First-principles data

Formula, Symmetry, Theory, Mean interband ε2 from 800 to 2500 nm
Ba₂Mg₄Ge₃Si, #115, r²SCAN, 8.9
V-Ru-Pt compound V₅Ru₆Pt, #71, r²SCAN, 56
LaIrSi2, Cmcm, r²SCAN, 26
Mn-W-Al compound Mn₂WAl, #123, r²SCAN, 48